DFT results

vacant S site near the amorphous Al2O3/monolayer MoS2 interface, 1.5 Å into the monolayer MoS2 from interface 1, total charge +1, reaction: H in the S vacancy → the vacancy + H on a nearby anion
functional: HSE06+D3(BJ)
remark: one path at one site in one model; an end point may not be fully relaxed; the path dips below its end; not checked against measurements
reverse reaction barrier: 2.56 eV
reaction energy, ΔE: -0.76 eV

clean m-ZrO2(-111), etch step *ZrF + HF(g) → *ZrF-F + H (on 1 O) (HF splitting its H-F bond; once the site has reacted with 1 HF), simulation cell with a 1.33 nm² cross-section parallel to the surface
functional: RPBE//r²SCAN+rVV10
remark: not checked against measurements; a higher saddle may lie on the way; the saddle covers only a later part of the step; the saddle covers only part of the step
activation energy of the reverse reaction: -0.04 eV

Si(111) with every top Si atom bearing a single H, etch step H(g) → H (on the site's own Si), with the surface's Si-Si (the named bond) parted, which frees SiH2(OH)2 (the first reaction of H• near the Si-Si back bond of (*Si)SiH(OH)2), simulation cell with a 1.15 nm² cross-section parallel to the surface
functional: HSE06-D3(BJ)//r²SCAN+rVV10 with a ωB97M-V cluster correction
remark: r2SCAN+rVV10 missed its lab check on barriers; another bond may react more easily; its electronic state is in doubt; semilocal DFT tends to lower or remove radicals' barriers
activation energy of the reverse reaction: 1.59 eV

(100) ScF3 at the fivefold site, ligand transfer F* + HCl → Cl* + HF, which hands Cl to a top Sc atom (originally bonded to 5 F), simulation cell with a 1.62 nm² cross-section parallel to the surface
functional: ωB97M-V//r²SCAN+rVV10
remark: r2SCAN+rVV10 missed its lab check on barriers; a barrierless path may exist; a higher saddle may lie on the way; a lower path may exist; the saddle covers only a later part of the step; the saddle covers only part of the step; the saddle may be that of another motion
barrier for the reverse step, starting from the adsorbed products: 0.12 eV